Simulation summary

Task: estimate the PBE0-D3(BJ)/SMD//B3LYP-D4 with no outer waters result for the aqueous conversion of [TiO(C3H3O4)(H2O)3]⁺ (distorted octahedral, singlet, ligand bound by 2 carboxyl O, protonated at carboxyl O) to [Ti(C3H2O4)(OH)(H2O)3]⁺ (octahedral, singlet, ligand bound by 2 carboxyl O) (balanced by liquid water; ligand, in any protonation state: malonate) (remark: not checked against measurements).
Answer: Gibbs energy change under standard-state conditions at 25 °C 0.8 kJ/mol

Q: What does r²SCAN-D4/SMD//B3LYP-D4 with no outer waters give for the aqueous conversion of [Zr(C2H4NO2)(OH)2(H2O)3]⁺ (pentagonal bipyramidal, singlet, ligand bound by 1 amine N and 1 carboxyl O) to [Zr(C2H5NO2)(OH)3(H2O)]⁺ (octahedral, singlet, ligand bound by 2 carboxyl O, protonated at amine N) (balanced by liquid water; ligand, in any protonation state: glycinate) (remark: not checked against measurements)?
A: The Gibbs energy change under standard-state conditions at 25 °C is 0.8 kJ/mol.

Q: What does LC-ωPBE-D3(BJ)/SMD//B3LYP-D4 with no outer waters give for the aqueous conversion of [Sr(C10H12N2O8)(H2O)3]²⁻ (tricapped trigonal prismatic, singlet, ligand bound by 2 amine N and 4 carboxyl O) to [Sr(C10H12N2O8)(H2O)]²⁻ (pentagonal bipyramidal, singlet, ligand bound by 2 amine N and 4 carboxyl O) (balanced by liquid water; ligand, in any protonation state: ethylenediaminetetraacetate) (remark: not checked against measurements)?
A: The Gibbs energy change under standard-state conditions at 25 °C is -24.0 kJ/mol.

Q: What does PBE0-D3(BJ)/SMD//B3LYP-D4 with no outer waters give for the aqueous conversion of [La(NH2OH)(OH)(H2O)6]²⁺ (square antiprismatic, singlet, ligand bound by 1 amine N, protonated at O on N) to [La(NH2O)(H2O)6]²⁺ (dodecahedral, singlet, ligand bound by 1 O on N and 1 amine N) (balanced by liquid water; ligand, in any protonation state: hydroxylamine) (remark: not checked against measurements)?
A: The Gibbs energy change under standard-state conditions at 25 °C is -4.4 kJ/mol.

Q: What does ωB97M-V/SMD//B3LYP-D4 with no outer waters give for the aqueous conversion of [Co(C2HO4)(H2O)5]²⁺ (octahedral, singlet, ligand bound by 1 carboxyl O, protonated at carboxyl O) to [Co(C2HO4)(H2O)4]²⁺ (octahedral, quintet, ligand bound by 2 carboxyl O, protonated at carboxyl O) (balanced by liquid water; ligand, in any protonation state: oxalate) (remark: not checked against measurements)?
A: The Gibbs energy change under standard-state conditions at 25 °C is 44.4 kJ/mol.

Q: What does ωB97M-V/SMD//B3LYP-D4 with no outer waters give for the aqueous conversion of [Pb(C3H4N2)2(H2O)2]²⁺ (distorted seesaw, singlet, ligand bound by 2 ring N, protonated at ring N ×2) to [Pb(C3H4N2)2(H2O)]²⁺ (trigonal pyramidal, singlet, ligand bound by 2 ring N, protonated at ring N ×2) (balanced by liquid water; ligand, in any protonation state: imidazole) (remark: not checked against measurements)?
A: The Gibbs energy change under standard-state conditions at 25 °C is -2.0 kJ/mol.

Q: What does r²SCAN-D4/SMD//B3LYP-D4 with no outer waters give for the aqueous conversion of [La(C4H3O6)(H2O)6] (tricapped trigonal prismatic, singlet, ligand bound by 1 alcohol O, 1 alcohol OH and 1 carboxyl O, protonated at coordinated alcohol O) to [La(C4H3O6)(H2O)4] (capped trigonal prismatic, singlet, ligand bound by 1 alcohol O, 1 alcohol OH and 1 carboxyl O, protonated at coordinated alcohol O) (balanced by liquid water; ligand, in any protonation state: L-tartrate) (remark: not checked against measurements)?
A: The Gibbs energy change under standard-state conditions at 25 °C is 5.1 kJ/mol.

Q: What does PBE0-D3(BJ)/SMD//B3LYP-D4 with no outer waters give for the aqueous conversion of [Zn(C2H6O7P2)(H2O)4] (octahedral, singlet, ligand bound by 2 phosphoryl O, protonated at alcohol O and phosphoryl O ×2) to [Zn(C2H6O7P2)(H2O)3] (trigonal bipyramidal, singlet, ligand bound by 2 phosphoryl O, protonated at alcohol O and phosphoryl O ×2) (balanced by liquid water; ligand, in any protonation state: 1-hydroxyethane-1,1-diphosphonate) (remark: not checked against measurements)?
A: The Gibbs energy change under standard-state conditions at 25 °C is 6.5 kJ/mol.

Q: What does ωB97M-V/SMD//B3LYP-D4 with 12 explicit outer waters and a learned potential's vibrations give for the aqueous conversion of [LaCl2(OH)(H2O)4] (pentagonal bipyramidal, singlet) to [LaCl2(OH)(H2O)5] (dodecahedral, singlet) (liquid water as the balancing species) (remark: not checked against measurements; unsure by about 10 kJ/mol)?
A: The Gibbs energy change under standard-state conditions at 25 °C is 7.0 kJ/mol.

Q: What does r²SCAN-D4/SMD//B3LYP-D4 with no outer waters give for the aqueous conversion of [Pt(C10H12N2O8)]²⁻ (square planar, singlet, ligand bound by 2 amine N and 2 carboxyl O) to [Pt(C10H12N2O8)(H2O)]²⁻ (square planar, singlet, ligand bound by 2 amine N and 1 carboxyl O) (balanced by liquid water; ligand, in any protonation state: ethylenediaminetetraacetate) (remark: not checked against measurements)?
A: The Gibbs energy change under standard-state conditions at 25 °C is 21.9 kJ/mol.

Q: What does PBE0-D3(BJ)/SMD//B3LYP-D4 with no outer waters give for the aqueous conversion of [MoOCl2(OH)3]²⁻ (distorted octahedral, doublet) to [MoO2Cl2(OH)]²⁻ (trigonal bipyramidal, doublet) (liquid water as the balancing species) (remark: not checked against measurements)?
A: The Gibbs energy change under standard-state conditions at 25 °C is -14.8 kJ/mol.

Task: estimate the LC-ωPBE-D3(BJ)/SMD//B3LYP-D4 with no outer waters result for the aqueous conversion of [Cd(C2H3O2)2(H2O)3] (distorted octahedral, singlet, ligand bound by 3 carboxyl O) to [Cd(C2H3O2)2(H2O)4] (octahedral, singlet, ligand bound by 2 carboxyl O) (balanced by liquid water; ligand, in any protonation state: acetate) (remark: not checked against measurements).
Answer: Gibbs energy change under standard-state conditions at 25 °C 12.2 kJ/mol